Computed values

Pb2AuSrGe (space group I4mm)
functional: r²SCAN
ΔEf: -0.4 eV per atom